First-principles data

According to r2SCAN, Sc at the Σ9 (221)[1-10] symmetric tilt grain boundary in bcc Mo (one solute atom per 0.89 nm²) (remark: only its sign was checked against measurements) has a Rice-Wang change in the work of separation per solute atom (negative if embrittling) (solute left where the cleavage finds it) of 0.04 eV and a change in the work of separation per area (solute left where the cleavage finds it) of 0.01 J/m².
At the RPBE level, Ge at the Σ13 (31-40) symmetric tilt grain boundary about [0001] in hcp Ru (one impurity atom per 0.83 nm²) (remark: only its sign in r2SCAN was checked against measurements; the host has moments that may be an artifact) shows a Rice-Wang change in the work of separation per solute atom (negative if embrittling) (solute at its most stable site on either fracture surface) of -1.04 eV.